Compound, Functional, Work of separation [J/m²], Shortest distance across [Å], Interface dipole [eV]
BaHBr(001) with a BaS(100) overlayer, r²SCAN+rVV10, 0.506, 3.16, -1.04